Computed values

Within r2SCAN+rVV10 with HSE06 band edges, a H interstitial (Hᵢ) in Cu₂CdSnTeSe₃ (Cm, no. 8) (remark: further charges may be stable) is found to have an ε(+/-) − E_v of 0.58 eV and an E_c − ε(+/-) of 0.02 eV. Within HSE06, N on the Te site (N_Te) in CuHg₂AlTe₄ (Pmn2₁, no. 31) (crystallographic site 2a located at 0, 0.14, 0.65) is found to have an acceptor ionization energy (0/-) of 0.03 eV and an E_c − ε(0/-) of 0.98 eV. The Ta–H complex (Ta_Hf–Hᵢ) in monoclinic HfO₂ (P2₁/c, no. 14) was studied in PBE0, where its ε(2+/0) − E_v equals 4.04 eV, its acceptor ionization energy (0/-) equals 5.37 eV and its ε(-/2-) − E_v equals 5.91 eV. An Y interstitial (Yᵢ) in Y₃ScO₆ (Ia-3, no. 206) was studied in DD-RSH-CAM (remark: further charges may be stable), where its ε(3+/2+) − E_v equals 4.50 eV, its E_c − ε(3+/2+) equals 2.22 eV, its ε(2+/+) − E_v equals 5.49 eV and its E_c − ε(2+/+) equals 1.24 eV. Mn on the In site (Mn_In) in HgIn₄As₄Se (R3m, no. 160) (crystallographic site 3a located at 0, 0, 0.6) was studied in r2SCAN+rVV10 with HSE06 band edges, where its acceptor ionization energy (0/-) equals 0.09 eV and its E_c − ε(0/-) equals 0.22 eV. Within r2SCAN with HSE06 band edges, a Hf vacancy (V_Hf) in Hf₃N₄ (C2/m, no. 12) (crystallographic site 2a located at 0, 0, 0) is found to have an ε(2+/+) − E_v of 0.17 eV and an E_c − ε(2+/+) of 1.72 eV. Within DD-RSH-CAM, Sb on the Sn site (Sb_Sn) in AlSnSbO₆ (P-31c, no. 163) (remark: further charges may be stable) is found to have an ε(+/-) − E_v of 4.56 eV and an E_c − ε(+/-) of 0.42 eV. Te vacancy in CdBeTe2 (I-42d) was studied in DD-RSH-CAM (remark: further charges may be stable), where its ε(2+/0) − E_v equals 0.95 eV, its E_c − ε(2+/0) equals 2.06 eV, its ε(0/2-) − E_v equals 2.33 eV and its E_c − ε(0/2-) equals 0.68 eV.